DFT results

formula & symmetry & theory & remark & formation energy [eV per atom] & experiment \\
\hline
Ca3Pd2As4 & C2/m & rMS-RPBEl & doubtful: it includes the strain energy of another functional's geometry & -0.90 & - \\
Sr$_{2}$Zn$_{3}$InGe$_{4}$ & P-4m2, no. 115 & r²SCAN & - & -0.39 & - \\
HfMn$_{2}$P$_{2}$ & I4/mmm, no. 139 & PET-OMat-S (machine-learned potential) & - & -0.82 & - \\
A15 Nb$_{3}$Au & - & HSE06 & doubtful: it includes the strain energy of another functional's geometry & -0.11 & - \\
KRbTiBrCl$_{5}$ & Imm2, no. 44 & GGA-PBEsol & - & -1.83 & - \\
Sc2PtSn & P21/m & PET-MAD-S 1.6 (machine-learned potential) & - & -1.04 & - \\
Pd$_{3}$Cu$_{2}$In & Cmmm, no. 65 & HSE06 & doubtful: it includes the strain energy of another functional's geometry & -0.46 & - \\
ScHf$_{2}$NiCu$_{2}$Al$_{3}$ & Amm2, no. 38 & r²SCAN & - & -0.54 & - \\
Sn3ZnO4 & Amm2 & r²SCAN & doubtful: it includes the strain energy of another functional's geometry & -1.32 & - \\
NaSO$_{2}$Br & P2$_{1}$/m, no. 11 & HSE06 & doubtful: it includes the strain energy of another functional's geometry & -1.27 & - \\
AgHg$_{2}$GaSe$_{3}$S & Cm, no. 8 & r²SCAN & - & -0.39 & - \\
BaScP & P4/nmm, no. 129 & r²SCAN+SOC & doubtful: it includes the strain energy of another functional's geometry & -1.11 & - \\
hexagonal BaTiO3 & P63/mmc & optB88-vdW & doubtful: it includes the strain energy of another functional's geometry & -3.46 & BaTiO3 (P4mm): formation enthalpy -1659.8 kJ/mol, or -3.4405 eV/atom (298 K) \\
Rh2Al5 & P63/mmc & SCAN & doubtful: it includes the strain energy of another functional's geometry & -0.91 & - \\
Ti$_{2}$Pd$_{3}$Au$_{4}$ & C2/m, no. 12 & mBEEF & doubtful: it includes the strain energy of another functional's geometry & -0.56 & - \\
K$_{2}$ThAu$_{2}$Te$_{4}$ & C2/m, no. 12 & PET-OMat-S (machine-learned potential) & - & -0.89 & - \\